Computed values

With PBEsol, we obtain for a zinc substitutional on germanium in dinickel germanide in P6_3/mmc, hexagonal (1 in 12) a substitution energy E_sub of 0.29 eV.
With SOGGA, we obtain for PtZr2Ge2 in C2/m, monoclinic a computed energy gap of 0.00 eV.
With HSE06, we obtain for a neutral vacant tellurium site in BiPt2Te3 in P-3m1, trigonal (36-atom cell) a mean density of states in a window of roughly ±0.4 eV centred on EF of 0.339 states/eV per atom.
Calculations on Co8Ir3Fe3 in Cmmm, orthorhombic with PBEsol yield a mean density of states in a window of roughly ±0.4 eV centred on EF of 1.300 states/eV per atom, a spin polarisation in the vicinity of the Fermi level of -19.61 %, a largest atomic spin magnetic moment of 2.550 μB and a ΔE_mix vs. I4/mmm Ir3Co4 and I4/mmm Fe3Co4 of -29.36 meV atom⁻¹.
Calculations on Sb2OSSe in C2/m, monoclinic with rev-vdW-DF2 yield an average volume per atom of 22.7 Å³/atom.
With r2SCAN, we obtain for Fe8Ni in I4/mmm a mean density of states in a window of roughly ±0.2 eV centred on EF of 0.475 states/eV per atom, a spin polarisation in the vicinity of the Fermi level of -47.15 % and a largest atomic spin magnetic moment of 2.885 μB.
Calculations on a lead substitutional on indium (site 3 of 3) in GaIn6YN8 in P-42m, tetragonal (1 in 12) with r2SCAN+rVV10 yield a computed maximum gap around the Fermi energy of 0.460 eV and a computed ε(lowest unoccupied) − ε(highest occupied) of 0.000 eV.
With PBEsol, we obtain for the (311) surface of TaW in Fd-3m (5.8 Å film) a mean density of states in a window of roughly ±0.2 eV centred on EF of 1.231 states/eV per atom.